Calculated properties

At the GGA-PBEsol level, ZnInGaTe₄ (No. 82) shows a computed VBM–CBM gap of 1.0 eV.
At the HSE level, Mg₂ZnS₃ (No. 164) shows a computed VBM–CBM gap of 2.7 eV.